First-principles data

crystal & case & method & remark & result \\
\hline
a 6-atom Co cluster on bare α-MoO3(010) & lowest form found, unreacted with the surface & r²SCAN+rVV10 & this method missed its lab check; an atom lies within the surface; the flat form isn't level; the reference is hcp Co, though this method puts fcc lower & energy per atom relative to the bulk metal 1.10 eV \\
LaCl3(10-10) & reaction La(dmae)* + Cl* + Hdmae(g) → La(dmae)2* + HCl(g) (dmae = 2-dimethylaminoethoxide) at a top La atom (originally bonded to 8 Cl), 1.96 nm² cell & rev-vdW-DF2//r²SCAN+rVV10 & not checked against measurements & reaction energy of the ligand's uptake -0.01 eV \\